Computed values

optB86b-vdW run on B20 NiSi, (001)-oriented surface, 6.8 Å film (remark: doubtful: it includes the strain energy of another functional's geometry) finished: specific surface energy = 1.18 J m-2
PBEsol run on tetragonal HfZrZn [I4mm, #107], (110)-oriented surface, 4.5 Å film finished: specific surface energy = 1.85 J m-2